Formula  System  Method  Remark  Result
hexagonal La2O3(0001), originally bare, after O-to-Cl substitution of 7.5 O per nm² at 2 Cl per replaced O  1.20 nm² cell  r2SCAN+rVV10  a rebuilt layer, which a real surface needn't reach; from a provisional projection  bond-averaged ICOHP before surface treatment for the retained back bonds to oxygen of a raised surface lanthanum atom binding 4 added Cl -4.56 eV; bond-averaged ICOHP after modification between a lifted surface La bound to 4 added Cl and the O neighbours to which it is still back-bonded -3.34 eV
restructured, hydroxylated tetragonal-phase SrTiO3(001) slab, SrO-terminated, with OH bridging pairs of Sr and lattice OH, 5.0 OH per square nanometre swapped for F  1.21 nm² cell  r2SCAN+rVV10  from a provisional projection  mean ICOHP in the starting surface of the titanium–oxygen back bonds that remain intact, surface Ti subsequently bonded to 1 added F -4.83 eV; avg. ICOHP (Ti–O back bonds, intact), after modification, surface Ti bound to 1 added F -4.94 eV
initially bare amorphous HfO2, after adsorbing 5.0 HBr per nm²  1.20 nm² cell  r2SCAN+rVV10  a rebuilt layer, which a real surface needn't reach; from a provisional projection; one patch of a glass that a learned potential made  mean ICOHP in the starting surface of the hafnium–oxygen back bonds that remain intact, surface Hf subsequently bonded to 1 added Br -5.26 eV; avg. ICOHP (Hf–O back bonds, intact), after modification, surface Hf bound to 1 added Br -4.63 eV
α-quartz SiO2 (0001) carrying 9.7 F/nm² and an adsorbed HF coverage of 0.7 per nm²  1.44 nm² cell  r2SCAN+rVV10  a rebuilt layer, which a real surface needn't reach; from a provisional projection  mean ICOHP in the starting surface of the silicon–oxygen back bonds that remain intact, surface Si subsequently bonded to 1 added F -9.11 eV; avg. ICOHP (Si–O back bonds, intact), after modification, surface Si bound to 1 added F -9.21 eV
initially bare bixbyite In2O3(111) surface at an adsorbed HBr coverage of 5.1 nm⁻²  1.78 nm² cell  r2SCAN+rVV10  a rebuilt layer, which a real surface needn't reach; from a provisional projection  bond-averaged ICOHP before surface treatment for the retained back bonds to oxygen of a raised surface indium atom binding 2 added Br -4.16 eV; bond-averaged ICOHP after modification between a lifted surface In bound to 2 added Br and the O neighbours to which it is still back-bonded -3.46 eV